Calculated properties

We ran r2SCAN on the C-Cl pair (interstitial C and Cl off-centre on a vacant Ru site) in Ru [P63/mmc] (96-site supercell, 2.46 Å apart, sharing no host neighbours, C beside 5 Ru, Cl beside 3 Ru) and found that its distance of the chlorine atom from its nominal lattice position is 0.65 Å.

We ran RPBE-D3//r2SCAN+rVV10 on NO adsorbed on Ge(100)-(2×1), with one Cl on each dimer atom (coverage 0.78 per nm², reacted: its N on 2 Ge, inserted into a surface bond, and in the surface 1 Ge-Ge bond opened) (remark: not checked against measurements; other products may be lower) and found that its reactive chemisorption energy, gas-phase reference (negative = exothermic) is -0.14 eV.

When a Ge dangling bond (backed by three Si) near the interface of SiO2 on relaxed Si0.75Ge0.25(001) (0.5 Å into the Si0.75Ge0.25 from interface 2, total charge 0, reaction: Ge-H → bare Ge + H in a nearby bond) is calculated with HSE06 (remark: one path at one site in one model; more than one step, with one saddle converged; this method missed its lab check), the activation energy of the forward reaction is 2.32 eV.

When a chromium substitutional on aluminum in alpha-Al2O3 [R-3c, #167] (within the relaxation time approximation at 300 K, 1 × 10^20 defects per cm^3, each with charge -1 and 4 unpaired electrons, no scattering by free carriers) is calculated with PBEsol (partly with r2SCAN force constants) + T-matrix and Boltzmann transport (remark: the same calculation in r2SCAN missed its lab check on dopants that give free carriers; the defect's scattering is probably a little low; leaves out scattering by the defect's spin or reorientation; sensitive to a small gap between the defect's levels), the ν at 50% cumulative κ_L is 4.1 THz and the phonon mean free path at 50% cumulative thermal conductivity is 47 nm.

We ran LAK on r2SCAN geometries on a Zn atom (bonded to 4 O; 2.83 Å from the defect) at interstitial H (charge +1; as a hydroxyl; nearest metals Zn at 2.4 Å, Zn at 2.5 Å, Zn at 2.7 Å, Zn at 2.8 Å and Ga at 3.1 Å) in amorphous In-Ga-Zn oxide (In:Ga:Zn = 3:1:2) (remark: such values missed their lab check; a learned potential made the glass) and found that its zinc-67 quadrupolar coupling C_Q is -14.4 MHz.

When InGaZnO4 (R3m) with [Zr_In] = 4.9×10²⁰ cm⁻³ (4% of all In sites) (crystal with separate Ga and Zn layers, neutral dopants in a periodic supercell, undoped r2SCAN lattice parameters, without SOC) is calculated with r2SCAN (remark: the same calculation in HSE06 missed its lab check), the BM shift (undoped host, RBA, same electron density n) is 0.794 eV, the optical effective mass for the same electron doping modeled by a rigid Fermi-level shift in the undoped host is 0.354 m_e and the rigid-band unscreened plasma energy of the pristine host at equal electron density is 1.38 eV.

When an In atom (with a share of the trapped electrons; neighbours O at 2.19, 2.21, 2.26, 2.29 and 2.44 Å; nearest metal Ga at 2.58 Å; 2.74 Å from the defect) at interstitial H (charge -1; as a hydroxyl; nearest metals Ga at 2.4 Å, In at 2.7 Å, Ga at 2.8 Å, Ga at 3.1 Å and Ga at 3.2 Å) in amorphous In-Ga oxide (In:Ga = 1:2) is calculated with r2SCAN ΔSCF (remark: not checked against measurements; a learned potential made the glass; metals trap two of the electrons, and in HSE06 such forms are almost never as stable as charge +1; includes a lasting rearrangement of the glass; without the cell's charged background, about 0.2 eV higher per unit of positive charge), the indium 3d core-level binding energy minus its mean value in the film without defects is -0.44 eV.

We ran r2SCAN on an O atom (bonded to 1 Ga and 2 Zn; 3.18 Å from the defect) at an O vacancy with one H 2.2 Å away (charge -1; as H on metal; the missing O was bonded to 2 In and 1 Zn; the metals nearest to the vacant site are In at 1.6 Å, Zn at 1.7 Å, In at 2.4 Å, Ga at 3.3 Å and In at 3.5 Å) in amorphous multicomponent oxide with In, Ga and Zn cations in a mole ratio of 3:1:1 (remark: such values missed their lab check; a learned potential made the glass; it may ionize in a larger cell; metals trap two of the electrons, and in HSE06 such forms are almost never as stable as charge +1) and found that its ¹⁷O C_Q is 4.21 MHz and its EFG asymmetry parameter η is 0.82.

When the reaction SiH3Cl* → SiH2Cl* + H* on Si-terminated CoSi2(111) precovered with 0.7 iPr-dad per nm² (1.49 nm² cell, iPr-dad: 1,4-diisopropyl-1,4-diazabutadiene) is calculated with rev-vdW-DF2 (remark: the saddle is mainly another motion than the bond's breaking; DFT didn't follow the whole path), the d(Si–H) at the transition state for the bond being cleaved is 1.52 Å, the magnitude of the imaginary frequency at the transition state in the rigid-slab approximation is 77 1/cm, the net Bader charge of the adsorbate at the transition state is -0.06 e and the zero-point energy correction to the forward activation energy is -0.04 eV.

When a polar o-phase (Pca21) HfO2 (101) film with 8 layers of metal ions and vacuum on both sides (polar c axis, 1×2 supercell, 3 F⁻ adsorbed on the positive surface and as many O replaced by F on the negative surface per 73 Å² cell) is calculated with r2SCAN on r2SCAN+rVV10 geometries (remark: not checked against measurements; includes the effect of the field from its faces' net charge; the bare film is only metastable), the E(modified film + released H2O) − E(bare film + consumed HF), per pair of charges added to the faces is -3.611 eV.

We ran r2SCAN+rVV10//rev-vdW-DF2 on the reaction BH3* → BH2* + H* on Mo(321) precovered with 6.3 I per nm² (1.11 nm² cell) (remark: the same calculation in rev-vdW-DF2 missed its lab check on clean surfaces' barriers) and found that its intrinsic activation energy of the surface step, from the adsorbed reactant is 0.18 eV, its activation energy of the reverse reaction from the separately adsorbed products is 0.81 eV and its ΔΔE_TS (covered − clean, each vs. gas phase) is 0.82 eV.

We ran rev-vdW-DF2//r2SCAN+rVV10 on the reaction Al(NMe2)2* + F* + HNMe2(g) → Al(NMe2)3* + HF(g) at a top Al atom (originally bonded to 6 F) on α-AlF3(01-12) at the hexacoordinated surface site (periodic surface cell, 1.92 nm² in area) (remark: not checked against measurements; a state may be metastable) and found that its reaction energy of ligand uptake is 0.96 eV.

When Fe on Bi's site in rhombohedral Bi2Te3 [R-3m] is calculated with HSE06 (remark: not converged with the cell's size; spin-orbit coupling matters here, and is left out; less sure for a partly filled d or f shell; this method missed its lab check), the charge-state transition level (0/-1) referenced to the VBM is 0.03 eV and the charge-state transition level (0/-1) under the CBM is 0.83 eV.

When the reaction B(CH3)3(g) → B(CH3)2* + CH3* (dissociative adsorption) at two neighbouring top atoms (bare C and bare C) on otherwise H-covered diamond(111) (0.88 nm² cell) is calculated with RPBE//r2SCAN+rVV10 (remark: r2SCAN+rVV10 missed its lab check on barriers; a spin crossing wasn't calculated; a structure isn't fully relaxed; its electronic state is in doubt), the ΔE‡ measured from the infinitely separated reactants is 1.24 eV.

We ran PBEsol + Landauer transport on the L10 TiAl(101) / 7.2 Cl atoms per nm² / L10 TiAl(101) junction (bottom-to-top order, close-packed directions parallel, both leads aligned) (remark: the same calculation in r2SCAN missed its lab check on sharp joins of pure metals; an idealized interface; its magnetic state is unsure; a lower structure may exist) and found that its RA is 2.42 fΩ m², its average reflection probability R is 67.8 % and its area-normalized Landauer conductance is 0.2805 ×10¹⁵ S/m².

We ran RPBE on r2SCAN geometries on V on W's site in amorphous W36Si14N50 (mean over sites) (remark: not checked against measurements; a learned potential made the glass) and found that its site-substitution energy against elemental bulk V and W is -1.30 eV.

When Sc on Ga's site next to Zn on Ga's site in wurtzite GaN [P63mc] (charge 0, spin 1/2, about Cs symmetry, nucleus: Ga with 4 N at 1.93 to 1.96 Å, 1.95 Å from the atom with the most spin, mean of 2 alike) is calculated with DD-PBE0 on HSE06 geometries, the nuclear quadrupole coupling constant (NQCC) of gallium-69 is 12.9 MHz and the Voronoi atomic spin population ρ is -0.004 electrons.

We ran r2SCAN+rVV10 on the etch step (*N)2SiF2 + H2O(g) → (*N)SiF2(OH) + *NH (H2O breaking the Si-N back bond; once the site has reacted with 1 HF; the site also has a dative bond to *NH2) on β-Si3N4(0001) surface with 6.0 F atoms and 6.0 NH groups per nm² (simulation box with 1.50 nm² in-plane area) and found that its ZPE correction to E_a (adsorbed state → TS) is 0.00 eV, its ZPE(TS) − ZPE(separated reactants) is 0.08 eV and its zero-point contribution to the adsorption energy of the reactant is 0.08 eV.

When an I atom (in I3Ti; bonded to Ti; accepting an H bond from N; one of 3 alike) of the adsorbed product of the step N-H* + TiI4 → N-TiI3* + HI on TiN(111) slab capped by a complete layer of NH in place of the next N plane (adsorbate coverage of 1.08 per nm²) is calculated with r2SCAN ΔSCF on r2SCAN+rVV10 geometries (remark: its lab check passed, but had no case like this; an idealized termination; the product may have lower forms), the E_B(I 3d5/2) (E_F = 0, calibrated to one experimental line) is 618.56 eV.

When a single O adatom on bare ZrN(100) is calculated with r2SCAN+rVV10 (remark: not checked against measurements; the program warned about an electronic state), the adatom adsorption energy E_ads (gas-phase atom as zero, negative if bound) is -6.474 eV.

We ran RPBE on rescaled r2SCAN geometries on Cl trapped at a vacancy of B in TaB2 [P6/mmm, #191] (remark: not checked against measurements; the real crystal is probably full of vacancies, unlike this ideal one; the small cell strains the interstitial, raising its energy) and found that its log₁₀ c_v for 50% Cl trapping at 100 °C (c_v in vacancies per host atom) is -32.5, its log₁₀ c_v for 50% Cl trapping at 400 °C (c_v in vacancies per host atom) is -18.5 and its log₁₀ c_v for 50% Cl trapping at 800 °C (c_v in vacancies per host atom) is -12.0.

When an O atom (neighbours Ga at 1.88 Å (which has 5 O), Ga at 1.91 Å (4 O), Ga at 2.00 Å (4 O); 2.5 Å from the defect) at interstitial H (charge -1; as H on metal; nearest metals Ga at 1.6 Å, Ga at 2.3 Å, Ga at 2.4 Å, Ga at 2.8 Å and Ga at 3.0 Å) in amorphous oxide of In and Ga in the atomic ratio 1:5 is calculated with HSE06 on r2SCAN geometries (remark: such values missed their lab check; a learned potential made the glass; usually not the lowest form at this charge), the ¹⁷O C_Q is 4.92 MHz and the EFG asymmetry parameter η is 0.89.

When a rhodium substitutional on tantalum in TaSi2 [P6222, #180] (chemical-potential range limited by precipitation of the pure elements or by vacancies forming spontaneously, without other compounds as competing phases) is calculated with r2SCAN (remark: not checked against measurements), the solution energy of Rh under Ta-rich conditions, relative to bulk Rh is 1.07 eV and the solution energy of Rh under Si-rich conditions, relative to bulk Rh is -0.31 eV.

When an S vacancy decorated with 2 H atoms in the interfacial region of amorphous HfO2 on monolayer WS2 (defect depth 1.5 Å from interface 1, host monolayer WS2) is calculated with HISS (remark: one site in one model; the passivant doesn't stay bonded at the defect; its depth differs with its charge; not checked against measurements), the binding energy (positive if bound) relative to 2 free H atoms (Fermi level at the VBM of monolayer WS2) is 8.69 eV and the binding energy (positive if bound) relative to 2 free H atoms (Fermi level at mid-gap of monolayer WS2) is 6.54 eV.

We ran r2SCAN+rVV10 on perovskite CaTiO3 with 2 Nd for Ca and 2 Al for Ti in 8 formula units (one quasi-random cell, stress-free, space group Pm, pseudocubic axes a ≤ b ≤ c) (remark: not checked against measurements) and found that its lattice parameter along the a axis is 3.795 Å, its unit-cell dimension b is 3.800 Å, its unit-cell dimension c is 3.804 Å and its unit-cell volume per formula unit (V/Z) is 54.86 Å³.

We ran ωB97M-V//r2SCAN+rVV10 on SiH2I2 adsorbed on bare In0.5Ga0.5As(110) (coverage 0.69 per nm², reacted: split into SiH2I (on As) and I (on In), 1 I-Si bond opened) (remark: the same calculation in r2SCAN+rVV10 missed its lab check; the alloy is an ordered stand-in; other products may be lower) and found that its reactive chemisorption energy, gas-phase reference (negative = exothermic) is -1.96 eV.

We ran HSE06 on a titanium substitutional on lanthanum in hexagonal La2O3 (charge +2, spin 1/2, about Cs symmetry, nucleus: La with 7 O at 2.33 to 2.76 Å, 2.76 Å from the atom with the most spin, mean of 2 alike) and found that its Voronoi atomic spin population ρ is -0.004 electrons and its d-projected spin magnetization within the atom's PAW sphere is -0.002 electrons.

We ran HSE06 on an O vacancy near the interface of SiO2 on Si(110) (2.4 Å into the amorphous SiO2 from interface 1, at a site bonded to 2 Si) (remark: one site in one model; not converged with the cell's size; this method missed its lab check) and found that its U_eff (q = +1) is -2.72 eV.

When a cell of 16 MgO formula units in the NaCl structure with 8 Zn substituting for Mg (single quasirandom supercell with P1 symmetry at zero stress) is calculated with DD-PBE0 on r2SCAN+rVV10 geometries (remark: not checked against measurements), the computed bandgap is 4.6 eV.

When interstitial P in Mo3Si [Pm-3n] (most stable site, P taken from P2 gas) is calculated with PBEsol on rescaled r2SCAN geometries (remark: not checked against measurements), the solution energy E_sol excluding zero-point energy is 4.08 eV and the heat of solution with the ZPE correction calculated in r2SCAN is 4.13 eV.

We ran r2SCAN on one impact of a neutral 25 eV Ar atom on Si0.5Ge0.5(100)-(2×1), with one H on each dimer atom (incident along the normal, on a line that passes 0.67 Å from H 1.4 Å above the top and 1.18 Å from Ge at the top, slab at 0 K) (remark: not checked against measurements; a longer run might end differently; one trajectory, not a mean) and found that its long-term energy change, relaxed Ar-bearing slab and sputtered species at rest, relative to the intact slab plus the free Ar projectile is 9.26 eV.

We ran HSE06 on Fe on Ga's site next to Zn on Ga's site in β-Ga2O3 [C2/m] (charge +2, spin 3, on the Ga site with 4 O at a mean 1.84 Å and the Ga site with 6 O at a mean 2.00 Å, about C1 symmetry, nucleus: Zn with 4 O at 1.89 to 2.00 Å, part of the defect, 3.3 Å from the atom with the most spin) (remark: the ground state is unsure; the isotropic part lacks core polarization) and found that its principal component of A(⁶⁷Zn) with the smallest absolute value is -1.29 MHz, its intermediate-magnitude principal value of the ⁶⁷Zn hyperfine tensor is -2.14 MHz and its largest-magnitude principal value of the ⁶⁷Zn hyperfine tensor is -2.46 MHz.